DFT results

Formula & Symmetry & System & Theory & Remark & Result \\
\hline
hexagonal lanthanum sesquioxide & P-3m1 & F_O–Si_La center, lowest-energy configuration for each charge state & DFT-HSE06 & not checked against measurements & change in defect formation energy at -1.5% volumetric strain under hydrostatic deformation, charge state 0 41 meV; change in defect formation energy at +1.5% volumetric strain under hydrostatic deformation, charge state 0 -62 meV; strain-induced shift in formation energy under -2% in-plane biaxial strain on (001), charge state q = 0 -93 meV; strain-induced shift in formation energy under +2% in-plane biaxial strain on (001), charge state q = 0 -97 meV; strain-induced shift in formation energy for the lowest-energy defect orientation, uniaxial stress along [100], -1% strain, q = 0 -17 meV; strain-induced shift in formation energy for the lowest-energy defect orientation, uniaxial stress along [100], +1% strain, q = 0 -23 meV \\
Ir (iridium) & - & Sb_Ir center & DFT-PBEsol & this method missed its lab check & hydrostatic strain-induced shift in formation energy at ΔV/V = -1.5% 182 meV; hydrostatic strain-induced shift in formation energy at ΔV/V = +1.5% -180 meV; formation energy relative to the unstrained crystal at -2% biaxial strain in the (111) plane 333 meV; formation energy relative to the unstrained crystal at +2% biaxial strain in the (111) plane -391 meV; formation energy change ΔE_form (uniaxial stress ∥ [100], -1% strain) 47 meV; formation energy change ΔE_form (uniaxial stress ∥ [100], +1% strain) -58 meV \\
4H-carborundum & P63mc & P_C–V_C center, lowest-energy configuration for each charge state & DFT-HSE06 & not checked against measurements & formation enthalpy change ΔH_f of the defect (q = -1, E_F = E_VBM) at -1.5% hydrostatic volumetric strain 220 meV; formation enthalpy change ΔH_f of the defect (q = -1, E_F = E_VBM) at +1.5% hydrostatic volumetric strain -224 meV; formation enthalpy change of the defect in charge state -1 with -2% equibiaxial strain in the (001) plane, Fermi energy at the valence-band edge 186 meV; formation enthalpy change of the defect in charge state -1 with +2% equibiaxial strain in the (001) plane, Fermi energy at the valence-band edge -460 meV; strain-induced shift in formation energy for the lowest-energy defect orientation, uniaxial stress along [100], -1% strain, q = -1, E_F = E_VBM -85 meV; strain-induced shift in formation energy for the lowest-energy defect orientation, uniaxial stress along [100], +1% strain, q = -1, E_F = E_VBM -230 meV \\
wurtzite GaN & P63mc & interstitial Fe, in its lowest form at each charge & DFT-HSE06 & not checked against measurements & formation enthalpy change ΔH_f of the defect (q = +3, E_F = E_VBM) at -1.5% hydrostatic volumetric strain 276 meV; formation enthalpy change ΔH_f of the defect (q = +3, E_F = E_VBM) at +1.5% hydrostatic volumetric strain -270 meV; formation enthalpy change of the defect in charge state +3 with -2% equibiaxial strain in the (001) plane, Fermi energy at the valence-band edge 791 meV; formation enthalpy change of the defect in charge state +3 with +2% equibiaxial strain in the (001) plane, Fermi energy at the valence-band edge -328 meV; strain-induced shift in formation energy for the lowest-energy defect orientation, uniaxial stress along [100], -1% strain, q = +3, E_F = E_VBM 240 meV; strain-induced shift in formation energy for the lowest-energy defect orientation, uniaxial stress along [100], +1% strain, q = +3, E_F = E_VBM -22 meV \\
BN (boron nitride) & F-43m & Cr_B center, lowest-energy configuration for each charge state & DFT-HSE06 & not checked against measurements & formation enthalpy change ΔH_f of the defect (q = -1, E_F = E_VBM) at -1.5% hydrostatic volumetric strain 450 meV; formation enthalpy change ΔH_f of the defect (q = -1, E_F = E_VBM) at +1.5% hydrostatic volumetric strain -441 meV; E_f(ε) − E_f(0) for charge state q = -1 with E_F at the VBM, biaxial strain ε = -2% in the (001) plane, most favorable orientation 754 meV; E_f(ε) − E_f(0) for charge state q = -1 with E_F at the VBM, biaxial strain ε = +2% in the (001) plane, most favorable orientation -1228 meV; strain-induced shift in formation energy for the lowest-energy defect orientation, uniaxial stress along [110], -1% strain, q = -1, E_F = E_VBM 153 meV; strain-induced shift in formation energy for the lowest-energy defect orientation, uniaxial stress along [110], +1% strain, q = -1, E_F = E_VBM -320 meV \\
InGaZnO4 (indium gallium zinc oxide) & P2/m & N_O center, cation-ordered supercell, global-minimum configuration found per charge state & DFT-HSE06 & not checked against measurements & formation enthalpy change ΔH_f of the defect (q = -1, E_F = E_VBM) at -1.5% hydrostatic volumetric strain 18 meV; formation enthalpy change ΔH_f of the defect (q = -1, E_F = E_VBM) at +1.5% hydrostatic volumetric strain -22 meV; formation enthalpy change of the defect in charge state -1 with -2% equibiaxial strain in the (001) plane, Fermi energy at the valence-band edge 136 meV; formation enthalpy change of the defect in charge state -1 with +2% equibiaxial strain in the (001) plane, Fermi energy at the valence-band edge -137 meV; ΔE^f (q = -1, E_F = E_v, σ ∥ [100], ε = -1%) 19 meV; ΔE^f (q = -1, E_F = E_v, σ ∥ [100], ε = +1%) -18 meV \\
monoclinic HfO2 & P21/c & Si on Hf's site next to interstitial O, in its lowest form at each charge & DFT-HSE06 & not checked against measurements & formation enthalpy change ΔH_f of the defect (q = -2, E_F = E_VBM) at -1.5% hydrostatic volumetric strain -31 meV; formation enthalpy change ΔH_f of the defect (q = -2, E_F = E_VBM) at +1.5% hydrostatic volumetric strain 56 meV; formation enthalpy change of the defect in charge state -2 with -2% equibiaxial strain in the (001) plane, Fermi energy at the valence-band edge -22 meV; formation enthalpy change of the defect in charge state -2 with +2% equibiaxial strain in the (001) plane, Fermi energy at the valence-band edge -7 meV; ΔE^f (q = -2, E_F = E_v, σ ∥ [100], ε = -1%) 22 meV; ΔE^f (q = -2, E_F = E_v, σ ∥ [100], ε = +1%) -25 meV \\
fcc cobalt metal & - & Li_Co center & RPBE & this method missed its lab check & hydrostatic strain-induced shift in formation energy at ΔV/V = -1.5% 10 meV; hydrostatic strain-induced shift in formation energy at ΔV/V = +1.5% -16 meV; formation energy relative to the unstrained crystal at -2% biaxial strain in the (111) plane 4 meV; formation energy relative to the unstrained crystal at +2% biaxial strain in the (111) plane -44 meV; formation energy change ΔE_form (uniaxial stress ∥ [100], -1% strain) 0 meV; formation energy change ΔE_form (uniaxial stress ∥ [100], +1% strain) -5 meV \\
diamond cubic Si & Fd-3m & interstitial C next to interstitial F, in its lowest form at each charge & DFT-HSE06 & - & change in defect formation energy at -1.5% volumetric strain under hydrostatic deformation, charge state 0 145 meV; change in defect formation energy at +1.5% volumetric strain under hydrostatic deformation, charge state 0 -141 meV; change in defect formation energy at -2% biaxial strain in the (001) plane, most favorable orientation, charge state 0 -60 meV; change in defect formation energy at +2% biaxial strain in the (001) plane, most favorable orientation, charge state 0 -381 meV; strain-induced shift in formation energy for the lowest-energy defect orientation, uniaxial stress along [110], -1% strain, q = 0 -57 meV; strain-induced shift in formation energy for the lowest-energy defect orientation, uniaxial stress along [110], +1% strain, q = 0 -116 meV \\
Cu (copper) & - & Be_Cu center & DFT-PBEsol & this method missed its lab check & hydrostatic strain-induced shift in formation energy at ΔV/V = -1.5% -45 meV; hydrostatic strain-induced shift in formation energy at ΔV/V = +1.5% 42 meV; formation energy relative to the unstrained crystal at -2% biaxial strain in the (111) plane -93 meV; formation energy relative to the unstrained crystal at +2% biaxial strain in the (111) plane 55 meV; formation energy change ΔE_form (uniaxial stress ∥ [100], -1% strain) -7 meV; formation energy change ΔE_form (uniaxial stress ∥ [100], +1% strain) 3 meV \\
Ni (nickel) & - & Mo_Ni center & RPBE & this method missed its lab check & hydrostatic strain-induced shift in formation energy at ΔV/V = -1.5% 75 meV; hydrostatic strain-induced shift in formation energy at ΔV/V = +1.5% -70 meV; formation energy relative to the unstrained crystal at -2% biaxial strain in the (111) plane 150 meV; formation energy relative to the unstrained crystal at +2% biaxial strain in the (111) plane -124 meV; formation energy change ΔE_form (uniaxial stress ∥ [100], -1% strain) 14 meV; formation energy change ΔE_form (uniaxial stress ∥ [100], +1% strain) -14 meV \\
rutile GeO2 & P42/mnm & vacancy of Ge next to a vacancy of O, in its lowest form at each charge & DFT-HSE06 & not checked against measurements & formation enthalpy change ΔH_f of the defect (q = -2, E_F = E_VBM) at -1.5% hydrostatic volumetric strain 147 meV; formation enthalpy change ΔH_f of the defect (q = -2, E_F = E_VBM) at +1.5% hydrostatic volumetric strain -170 meV; formation enthalpy change of the defect in charge state -2 with -2% equibiaxial strain in the (001) plane, Fermi energy at the valence-band edge 362 meV; formation enthalpy change of the defect in charge state -2 with +2% equibiaxial strain in the (001) plane, Fermi energy at the valence-band edge -480 meV; strain-induced shift in formation energy for the lowest-energy defect orientation, uniaxial stress along [100], -1% strain, q = -2, E_F = E_VBM 67 meV; strain-induced shift in formation energy for the lowest-energy defect orientation, uniaxial stress along [100], +1% strain, q = -2, E_F = E_VBM -53 meV \\
GaAs (gallium monoarsenide) & - & V_As–V_Ga center, lowest-energy configuration for each charge state & DFT-HSE06 & - & formation enthalpy change ΔH_f of the defect (q = -2, E_F = E_VBM) at -1.5% hydrostatic volumetric strain -184 meV; formation enthalpy change ΔH_f of the defect (q = -2, E_F = E_VBM) at +1.5% hydrostatic volumetric strain 151 meV; E_f(ε) − E_f(0) for charge state q = -2 with E_F at the VBM, biaxial strain ε = -2% in the (001) plane, most favorable orientation -646 meV; E_f(ε) − E_f(0) for charge state q = -2 with E_F at the VBM, biaxial strain ε = +2% in the (001) plane, most favorable orientation -163 meV; strain-induced shift in formation energy for the lowest-energy defect orientation, uniaxial stress along [110], -1% strain, q = -2, E_F = E_VBM -279 meV; strain-induced shift in formation energy for the lowest-energy defect orientation, uniaxial stress along [110], +1% strain, q = -2, E_F = E_VBM -39 meV \\
CaF2 (calcium difluoride) & Fm-3m & F_i–H_i center, lowest-energy configuration for each charge state & DFT-HSE06 & the supercell may bias an open shell's anisotropy; not checked against measurements & formation enthalpy change ΔH_f of the defect (q = +1, E_F = E_VBM) at -1.5% hydrostatic volumetric strain 124 meV; formation enthalpy change ΔH_f of the defect (q = +1, E_F = E_VBM) at +1.5% hydrostatic volumetric strain -126 meV; E_f(ε) − E_f(0) for charge state q = +1 with E_F at the VBM, biaxial strain ε = -2% in the (001) plane, most favorable orientation 277 meV; E_f(ε) − E_f(0) for charge state q = +1 with E_F at the VBM, biaxial strain ε = +2% in the (001) plane, most favorable orientation -152 meV; strain-induced shift in formation energy for the lowest-energy defect orientation, uniaxial stress along [110], -1% strain, q = +1, E_F = E_VBM 5 meV; strain-induced shift in formation energy for the lowest-energy defect orientation, uniaxial stress along [110], +1% strain, q = +1, E_F = E_VBM -54 meV \\
W (wolfram) & - & Rh_W center & DFT-PBEsol & a doubtful electronic state; this method missed its lab check & hydrostatic strain-induced shift in formation energy at ΔV/V = -1.5% -51 meV; hydrostatic strain-induced shift in formation energy at ΔV/V = +1.5% 46 meV; formation energy relative to the unstrained crystal at -2% biaxial strain in the (110) plane -106 meV; formation energy relative to the unstrained crystal at +2% biaxial strain in the (110) plane 48 meV; formation energy change ΔE_form (uniaxial stress ∥ [100], -1% strain) -24 meV; formation energy change ΔE_form (uniaxial stress ∥ [100], +1% strain) 5 meV \\
β-trisilicon tetranitride & - & N_i center, lowest-energy configuration for each charge state & DFT-HSE06 & not checked against measurements & formation enthalpy change ΔH_f of the defect (q = -1, E_F = E_VBM) at -1.5% hydrostatic volumetric strain 176 meV; formation enthalpy change ΔH_f of the defect (q = -1, E_F = E_VBM) at +1.5% hydrostatic volumetric strain -181 meV; strain-induced shift in formation energy for the lowest-energy defect orientation, uniaxial stress along [100], -1% strain, q = -1, E_F = E_VBM -60 meV; strain-induced shift in formation energy for the lowest-energy defect orientation, uniaxial stress along [100], +1% strain, q = -1, E_F = E_VBM -201 meV \\